Calculated properties

Compound, Method, Remark, Reaction energy at infinite separation of the adsorbed species [eV]
the reaction CHOH* → CH* + OH* on Si-terminated MnP-type RhSi(011) (axes b < a < c), r²SCAN+rVV10//rev-vdW-DF2, not checked against measurements, -0.94